First-principles data

HSE06 gives a hydrogen–carbon defect pair (Hᵢ–Cᵢ) in cubic diamond (carbon) (charge 0, spin 1/2, about Cs symmetry, nucleus: C with 4 C at 1.50 to 1.56 Å, 2.21 Å from the atom with the most spin, mean of 2 alike) an isotropic ¹³C hyperfine coupling a of 40.1 MHz, an axial ¹³C hyperfine coupling b (A∥ = a + 2b) of 3.62 MHz, a net spin on the atom (in its Voronoi cell) of 0.031 electrons, a net s spin on the atom (in its PAW sphere) of 0.006 electrons and a net p spin on the atom (in its PAW sphere) of 0.015 electrons. r2SCAN on HSE06 geometries predicts that chlorine replacing carbon (ClC) in 3C-silicon carbide (3C polytype, charge +2, spin 1/2, about Td symmetry, nucleus: C with 4 Si at 1.88 to 1.89 Å, 3.27 Å from the atom with the most spin, mean of 12 alike) (remark: the cell is far too small for this state; in a test radical the isotropic part was over 25% off the all-electron value) has an isotropic ¹³C hyperfine coupling a of 2.86 MHz and an axial ¹³C hyperfine coupling b (A∥ = a + 2b) of -0.03 MHz.